Calculations on the gas-phase reaction Ga(OMe)3 + H2S → Ga(OMe)2(SH) + MeOH with transition-state theory on CCSD(T)//PBE0-D3(BJ) (remark: not checked against measurements; the reactants first form a complex; the barrier from the reactants' complex may be much higher) yield a log10 of the pseudo-first-order rate coefficient (s⁻¹) at 200 °C under 100 Pa of the co-reactant of 3.6, a log10 of the pseudo-first-order rate coefficient (s⁻¹) at 300 °C under 100 Pa of the co-reactant of 3.4 and a log10 of the pseudo-first-order rate coefficient (s⁻¹) at 400 °C under 100 Pa of the co-reactant of 3.2.

Calculations on the gas-phase reaction Co(iPr-amd)3 + H2O → Co(OH)(iPr-amd)2 + HiPr-amd (iPr-amd: N,N'-diisopropylacetamidinato) with transition-state theory on PBE0-D3(BJ) (remark: not checked against measurements; the products need a change of spin; the barrier from the reactants' complex may be much higher) yield a log10 of the pseudo-first-order rate coefficient (s⁻¹) at 200 °C under 100 Pa of the co-reactant of -5.7, a log10 of the pseudo-first-order rate coefficient (s⁻¹) at 300 °C under 100 Pa of the co-reactant of -4.3 and a log10 of the pseudo-first-order rate coefficient (s⁻¹) at 400 °C under 100 Pa of the co-reactant of -3.3.

With transition-state theory on ωB97M(2)//PBE0-D3(BJ), we obtain for the gas-phase reaction Sn(OiPr)4 + NH3 → Sn(NH2)(OiPr)3 + iPrOH (remark: not checked against measurements; the saddle lies below the separated products; the barrier from the reactants' complex may be much higher) a log10 of the pseudo-first-order rate coefficient (s⁻¹) at 200 °C under 100 Pa of the co-reactant of 0.5, a log10 of the pseudo-first-order rate coefficient (s⁻¹) at 300 °C under 100 Pa of the co-reactant of 0.8 and a log10 of the pseudo-first-order rate coefficient (s⁻¹) at 400 °C under 100 Pa of the co-reactant of 1.1.

With transition-state theory on r²SCAN-D4//PBE0-D3(BJ), we obtain for the gas-phase reaction AsH2(tBu) + H2O → AsH(tBu)(OH) + H2 (remark: not checked against measurements; the barrier from the reactants' complex may be much higher) a log10 of the pseudo-first-order rate coefficient (s⁻¹) at 200 °C under 100 Pa of the co-reactant of -21.0, a log10 of the pseudo-first-order rate coefficient (s⁻¹) at 300 °C under 100 Pa of the co-reactant of -16.9 and a log10 of the pseudo-first-order rate coefficient (s⁻¹) at 400 °C under 100 Pa of the co-reactant of -14.0.

With transition-state theory on ωB97M-V//PBE0-D3(BJ), we obtain for the gas-phase reaction Rh(MeCp)(chd) + NH3 → Rh(NH2)(chd) + MeCpH (chd: 1,3-cyclohexadiene) (remark: not checked against measurements; the saddle lies below the separated products; the barrier from the reactants' complex may be much higher) a log10 of the pseudo-first-order rate coefficient (s⁻¹) at 200 °C under 100 Pa of the co-reactant of -16.8, a log10 of the pseudo-first-order rate coefficient (s⁻¹) at 300 °C under 100 Pa of the co-reactant of -13.5 and a log10 of the pseudo-first-order rate coefficient (s⁻¹) at 400 °C under 100 Pa of the co-reactant of -11.1.

Calculations on the gas-phase reaction B(NEtMe)3 + H2O → B(NEtMe)2(OH) + HNEtMe with transition-state theory on CCSD(T)//PBE0-D3(BJ) (remark: not checked against measurements; the barrier from the reactants' complex may be much higher) yield a log10 of the pseudo-first-order rate coefficient (s⁻¹) at 200 °C under 100 Pa of the co-reactant of -9.2, a log10 of the pseudo-first-order rate coefficient (s⁻¹) at 300 °C under 100 Pa of the co-reactant of -7.1 and a log10 of the pseudo-first-order rate coefficient (s⁻¹) at 400 °C under 100 Pa of the co-reactant of -5.7.

Calculations on the gas-phase reaction GaMe2Cl + HF → GaMeFCl + CH4 with transition-state theory on ωB97M(2)//PBE0-D3(BJ) (remark: not checked against measurements; the barrier from the reactants' complex may be much higher) yield a log10 of the pseudo-first-order rate coefficient (s⁻¹) at 200 °C under 100 Pa of the co-reactant of -1.6, a log10 of the pseudo-first-order rate coefficient (s⁻¹) at 300 °C under 100 Pa of the co-reactant of -0.8 and a log10 of the pseudo-first-order rate coefficient (s⁻¹) at 400 °C under 100 Pa of the co-reactant of -0.2.

Calculations on the gas-phase reaction Ta(NEtMe)5 + NH3 → Ta(NH2)(NEtMe)4 + HNEtMe with transition-state theory on ωB97M-V//PBE0-D3(BJ) (remark: not checked against measurements; the barrier from the reactants' complex may be much higher) yield a log10 of the pseudo-first-order rate coefficient (s⁻¹) at 200 °C under 100 Pa of the co-reactant of -1.5, a log10 of the pseudo-first-order rate coefficient (s⁻¹) at 300 °C under 100 Pa of the co-reactant of -0.9 and a log10 of the pseudo-first-order rate coefficient (s⁻¹) at 400 °C under 100 Pa of the co-reactant of -0.5.

Calculations on the gas-phase reaction ZnMe2 + H2O → ZnMe(OH) + CH4 with transition-state theory on ωB97M(2)//PBE0-D3(BJ) (remark: not checked against measurements; the barrier from the reactants' complex may be much higher) yield a log10 of the pseudo-first-order rate coefficient (s⁻¹) at 200 °C under 100 Pa of the co-reactant of -5.5, a log10 of the pseudo-first-order rate coefficient (s⁻¹) at 300 °C under 100 Pa of the co-reactant of -3.9 and a log10 of the pseudo-first-order rate coefficient (s⁻¹) at 400 °C under 100 Pa of the co-reactant of -2.7.

Calculations on the gas-phase reaction Si2Cl6 + HF → SiFCl3 + SiHCl3 with transition-state theory on PBE0-D3(BJ) (remark: not checked against measurements; the barrier from the reactants' complex may be much higher) yield a log10 of the pseudo-first-order rate coefficient (s⁻¹) at 200 °C under 100 Pa of the co-reactant of -15.6, a log10 of the pseudo-first-order rate coefficient (s⁻¹) at 300 °C under 100 Pa of the co-reactant of -12.3 and a log10 of the pseudo-first-order rate coefficient (s⁻¹) at 400 °C under 100 Pa of the co-reactant of -10.0.

With transition-state theory on PBE0-D3(BJ), we obtain for the gas-phase reaction TiCl4 + NH3 → TiCl3(NH2) + HCl (remark: not checked against measurements; the barrier from the reactants' complex may be much higher) a log10 of the pseudo-first-order rate coefficient (s⁻¹) at 200 °C under 100 Pa of the co-reactant of -4.5, a log10 of the pseudo-first-order rate coefficient (s⁻¹) at 300 °C under 100 Pa of the co-reactant of -3.1 and a log10 of the pseudo-first-order rate coefficient (s⁻¹) at 400 °C under 100 Pa of the co-reactant of -2.1.

With transition-state theory on r²SCAN-D4//PBE0-D3(BJ), we obtain for the gas-phase reaction AlEt3 + HF → AlEt2F + C2H6 (remark: not checked against measurements; the reactants first form a complex; the barrier from the reactants' complex may be much higher) a log10 of the pseudo-first-order rate coefficient (s⁻¹) at 300 °C under 100 Pa of the co-reactant of 6.5 and a log10 of the pseudo-first-order rate coefficient (s⁻¹) at 400 °C under 100 Pa of the co-reactant of 6.0.

Calculations on the gas-phase reaction VO(OiPr)3 + H2O → VO(OH)(OiPr)2 + iPrOH with transition-state theory on ωB97M-V//PBE0-D3(BJ) (remark: not checked against measurements; the barrier from the reactants' complex may be much higher) yield a log10 of the pseudo-first-order rate coefficient (s⁻¹) at 200 °C under 100 Pa of the co-reactant of -2.8, a log10 of the pseudo-first-order rate coefficient (s⁻¹) at 300 °C under 100 Pa of the co-reactant of -1.8 and a log10 of the pseudo-first-order rate coefficient (s⁻¹) at 400 °C under 100 Pa of the co-reactant of -1.1.

With transition-state theory on PBE0-D3(BJ), we obtain for the gas-phase reaction Mo(NMe2)6 + NH3 → Mo(NH2)(NMe2)5 + HNMe2 (remark: not checked against measurements; the barrier from the reactants' complex may be much higher) a log10 of the pseudo-first-order rate coefficient (s⁻¹) at 200 °C under 100 Pa of the co-reactant of -27.3, a log10 of the pseudo-first-order rate coefficient (s⁻¹) at 300 °C under 100 Pa of the co-reactant of -22.2 and a log10 of the pseudo-first-order rate coefficient (s⁻¹) at 400 °C under 100 Pa of the co-reactant of -18.6.

Calculations on the gas-phase reaction SiMe(NMe2)3 + HF → SiF(NMe2)3 + CH4 with transition-state theory on ωB97M-V//PBE0-D3(BJ) (remark: not checked against measurements; the barrier from the reactants' complex may be much higher) yield a log10 of the pseudo-first-order rate coefficient (s⁻¹) at 200 °C under 100 Pa of the co-reactant of -14.4, a log10 of the pseudo-first-order rate coefficient (s⁻¹) at 300 °C under 100 Pa of the co-reactant of -11.5 and a log10 of the pseudo-first-order rate coefficient (s⁻¹) at 400 °C under 100 Pa of the co-reactant of -9.5.

Calculations on the gas-phase reaction Ta(NtBu)(NMe2)3 + HF → Ta(NtBu)F(NMe2)2 + HNMe2 with transition-state theory on r²SCAN-D4//PBE0-D3(BJ) (remark: not checked against measurements; the reactants first form a complex; the barrier from the reactants' complex may be much higher; at the collision or kT/h limit) yield a log10 of the pseudo-first-order rate coefficient (s⁻¹) at 200 °C under 100 Pa of the co-reactant of 6.9.

With transition-state theory on ωB97M(2)//PBE0-D3(BJ), we obtain for the gas-phase reaction SiMe3(OEt) + HF → SiMe3F + EtOH (remark: not checked against measurements; the barrier from the reactants' complex may be much higher) a log10 of the pseudo-first-order rate coefficient (s⁻¹) at 200 °C under 100 Pa of the co-reactant of -5.8, a log10 of the pseudo-first-order rate coefficient (s⁻¹) at 300 °C under 100 Pa of the co-reactant of -4.4 and a log10 of the pseudo-first-order rate coefficient (s⁻¹) at 400 °C under 100 Pa of the co-reactant of -3.4.

Calculations on the gas-phase reaction HfI4 + NH3 → HfI3(NH2) + HI with transition-state theory on ωB97M-V//PBE0-D3(BJ) (remark: not checked against measurements; the barrier from the reactants' complex may be much higher) yield a log10 of the pseudo-first-order rate coefficient (s⁻¹) at 200 °C under 100 Pa of the co-reactant of -4.4, a log10 of the pseudo-first-order rate coefficient (s⁻¹) at 300 °C under 100 Pa of the co-reactant of -3.0 and a log10 of the pseudo-first-order rate coefficient (s⁻¹) at 400 °C under 100 Pa of the co-reactant of -2.0.

With transition-state theory on ωB97M(2)//PBE0-D3(BJ), we obtain for the gas-phase reaction Si(OEt)4 + HF → SiF(OEt)3 + EtOH (remark: not checked against measurements; the barrier from the reactants' complex may be much higher) a log10 of the pseudo-first-order rate coefficient (s⁻¹) at 200 °C under 100 Pa of the co-reactant of -3.6, a log10 of the pseudo-first-order rate coefficient (s⁻¹) at 300 °C under 100 Pa of the co-reactant of -2.5 and a log10 of the pseudo-first-order rate coefficient (s⁻¹) at 400 °C under 100 Pa of the co-reactant of -1.8.

Calculations on the gas-phase reaction MgEt2 + H2O → MgEt(OH) + C2H6 with transition-state theory on PBE0-D3(BJ) (remark: not checked against measurements; the reactants first form a complex; the barrier from the reactants' complex may be much higher) yield a log10 of the pseudo-first-order rate coefficient (s⁻¹) at 300 °C under 100 Pa of the co-reactant of 6.6 and a log10 of the pseudo-first-order rate coefficient (s⁻¹) at 400 °C under 100 Pa of the co-reactant of 6.1.

With transition-state theory on ωB97M(2)//PBE0-D3(BJ), we obtain for the gas-phase reaction Ga(iPr)3 + HF → Ga(iPr)2F + C3H8 (remark: not checked against measurements; the barrier from the reactants' complex may be much higher) a log10 of the pseudo-first-order rate coefficient (s⁻¹) at 200 °C under 100 Pa of the co-reactant of 1.3, a log10 of the pseudo-first-order rate coefficient (s⁻¹) at 300 °C under 100 Pa of the co-reactant of 1.6 and a log10 of the pseudo-first-order rate coefficient (s⁻¹) at 400 °C under 100 Pa of the co-reactant of 1.8.

Calculations on the gas-phase reaction Ti(C5Me5)(OMe)3 + H2O → Ti(OH)(OMe)3 + C5Me5H with transition-state theory on PBE0-D3(BJ) (remark: not checked against measurements; the barrier from the reactants' complex may be much higher) yield a log10 of the pseudo-first-order rate coefficient (s⁻¹) at 200 °C under 100 Pa of the co-reactant of -9.6, a log10 of the pseudo-first-order rate coefficient (s⁻¹) at 300 °C under 100 Pa of the co-reactant of -7.5 and a log10 of the pseudo-first-order rate coefficient (s⁻¹) at 400 °C under 100 Pa of the co-reactant of -6.1.

With transition-state theory on CCSD(T)//PBE0-D3(BJ), we obtain for the gas-phase reaction Rh(iPr-amd)(C2H4)2 + H2 → RhH(C2H4)2 + HiPr-amd (iPr-amd: N,N'-diisopropylacetamidinato) (remark: not checked against measurements; the saddle lies below the separated products; oxidative addition wasn't searched) a log10 of the pseudo-first-order rate coefficient (s⁻¹) at 200 °C under 100 Pa of the co-reactant of -5.0, a log10 of the pseudo-first-order rate coefficient (s⁻¹) at 300 °C under 100 Pa of the co-reactant of -3.5 and a log10 of the pseudo-first-order rate coefficient (s⁻¹) at 400 °C under 100 Pa of the co-reactant of -2.5.

With transition-state theory on r²SCAN-D4//PBE0-D3(BJ), we obtain for the gas-phase reaction Pt(MeCp)Me3 + H2 → PtHMe3 + MeCpH (remark: not checked against measurements; the saddle lies below the separated products; a species has a lower, rearranged form; oxidative addition wasn't searched) a log10 of the pseudo-first-order rate coefficient (s⁻¹) at 200 °C under 100 Pa of the co-reactant of -10.9, a log10 of the pseudo-first-order rate coefficient (s⁻¹) at 300 °C under 100 Pa of the co-reactant of -8.3 and a log10 of the pseudo-first-order rate coefficient (s⁻¹) at 400 °C under 100 Pa of the co-reactant of -6.5.

With transition-state theory on ωB97M-V//PBE0-D3(BJ), we obtain for the gas-phase reaction TiCp(OMe)3 + H2 → TiCpH(OMe)2 + MeOH (remark: not checked against measurements) a log10 of the pseudo-first-order rate coefficient (s⁻¹) at 200 °C under 100 Pa of the co-reactant of -13.0, a log10 of the pseudo-first-order rate coefficient (s⁻¹) at 300 °C under 100 Pa of the co-reactant of -10.1 and a log10 of the pseudo-first-order rate coefficient (s⁻¹) at 400 °C under 100 Pa of the co-reactant of -8.1.

Calculations on the gas-phase reaction Si(NEt2)4 + H2S → Si(NEt2)3(SH) + HNEt2 with transition-state theory on ωB97M-V//PBE0-D3(BJ) (remark: not checked against measurements; the barrier from the reactants' complex may be much higher) yield a log10 of the pseudo-first-order rate coefficient (s⁻¹) at 200 °C under 100 Pa of the co-reactant of -18.6, a log10 of the pseudo-first-order rate coefficient (s⁻¹) at 300 °C under 100 Pa of the co-reactant of -15.1 and a log10 of the pseudo-first-order rate coefficient (s⁻¹) at 400 °C under 100 Pa of the co-reactant of -12.6.

With transition-state theory on ωB97M(2)//PBE0-D3(BJ), we obtain for the gas-phase reaction Ta(NtBu)(NEt2)3 + NH3 → Ta(NtBu)(NH2)(NEt2)2 + HNEt2 (remark: not checked against measurements; the barrier from the reactants' complex may be much higher) a log10 of the pseudo-first-order rate coefficient (s⁻¹) at 200 °C under 100 Pa of the co-reactant of -2.7, a log10 of the pseudo-first-order rate coefficient (s⁻¹) at 300 °C under 100 Pa of the co-reactant of -1.9 and a log10 of the pseudo-first-order rate coefficient (s⁻¹) at 400 °C under 100 Pa of the co-reactant of -1.4.

Calculations on the gas-phase reaction Si2Cl6 + H2O → SiCl3(OH) + SiHCl3 with transition-state theory on r²SCAN-D4//PBE0-D3(BJ) (remark: not checked against measurements; the barrier from the reactants' complex may be much higher) yield a log10 of the pseudo-first-order rate coefficient (s⁻¹) at 200 °C under 100 Pa of the co-reactant of -12.3, a log10 of the pseudo-first-order rate coefficient (s⁻¹) at 300 °C under 100 Pa of the co-reactant of -9.6 and a log10 of the pseudo-first-order rate coefficient (s⁻¹) at 400 °C under 100 Pa of the co-reactant of -7.7.

With transition-state theory on CCSD(T)//PBE0-D3(BJ), we obtain for the gas-phase reaction Rh(Me-amd)(cod) + H2 → RhH(cod) + HMe-amd (Me-amd: N,N'-dimethylacetamidinato, cod: 1,5-cyclooctadiene) (remark: not checked against measurements; the saddle lies below the separated products; oxidative addition wasn't searched) a log10 of the pseudo-first-order rate coefficient (s⁻¹) at 200 °C under 100 Pa of the co-reactant of -6.2, a log10 of the pseudo-first-order rate coefficient (s⁻¹) at 300 °C under 100 Pa of the co-reactant of -3.5 and a log10 of the pseudo-first-order rate coefficient (s⁻¹) at 400 °C under 100 Pa of the co-reactant of -2.5.

Calculations on the gas-phase reaction SiMe3(NEt2) + HF → SiMe2F(NEt2) + CH4 with transition-state theory on ωB97M-V//PBE0-D3(BJ) (remark: not checked against measurements; the barrier from the reactants' complex may be much higher) yield a log10 of the pseudo-first-order rate coefficient (s⁻¹) at 200 °C under 100 Pa of the co-reactant of -12.5, a log10 of the pseudo-first-order rate coefficient (s⁻¹) at 300 °C under 100 Pa of the co-reactant of -9.9 and a log10 of the pseudo-first-order rate coefficient (s⁻¹) at 400 °C under 100 Pa of the co-reactant of -8.1.

Calculations on the gas-phase reaction SiHMe3 + HF → SiHMe2F + CH4 with transition-state theory on r²SCAN-D4//PBE0-D3(BJ) (remark: not checked against measurements; the barrier from the reactants' complex may be much higher) yield a log10 of the pseudo-first-order rate coefficient (s⁻¹) at 200 °C under 100 Pa of the co-reactant of -11.4, a log10 of the pseudo-first-order rate coefficient (s⁻¹) at 300 °C under 100 Pa of the co-reactant of -8.9 and a log10 of the pseudo-first-order rate coefficient (s⁻¹) at 400 °C under 100 Pa of the co-reactant of -7.1.

Calculations on the gas-phase reaction AlI3 + H2O → AlI2(OH) + HI with transition-state theory on PBE0-D3(BJ) (remark: not checked against measurements; the saddle lies below the separated products; the reactants first form a complex; the barrier from the reactants' complex may be much higher) yield a log10 of the pseudo-first-order rate coefficient (s⁻¹) at 200 °C under 100 Pa of the co-reactant of 3.9, a log10 of the pseudo-first-order rate coefficient (s⁻¹) at 300 °C under 100 Pa of the co-reactant of 3.8 and a log10 of the pseudo-first-order rate coefficient (s⁻¹) at 400 °C under 100 Pa of the co-reactant of 3.8.